Br6 Mn1 Pt1 (R-3) / r²SCAN (remark: not the ground state; without LO-TO splitting) / highest Γ-point phonon frequency 211 cm-1
η-Ti3N2 (R-3m), at 15 GPa / GFN1-xTB (tight binding) (remark: without LO-TO splitting) / highest Γ-point phonon frequency 461 cm-1